First-principles data

PET-OMat-S (machine-learned potential) predicts that AlCoRuNb (space group #99) has an E$_f$ of -0.42 eV per atom.